Simulation summary

C atom adsorbed on Rh(111) at an I precoverage of 4.0 nm⁻², lateral cell area: 1.01 nm² by rev-vdW-DF2 -> d$_{min}$(C–Rh), adsorbate C to surface Rh 1.86 Å